Computed values

r2SCAN+rVV10, with faces that a learned potential relaxed and DFT didn't gives La in P4/mmm a formation energy of a 5 nm nanoparticle from MLIP-relaxed slabs (no DFT relaxation) of 0.307 eV atom⁻¹.
r2SCAN+rVV10, with faces that a learned potential relaxed and DFT didn't gives In4AsP3 in P-43m a formation energy of a 5 nm nanoparticle from MLIP-relaxed slabs (no DFT relaxation) of -0.167 eV atom⁻¹.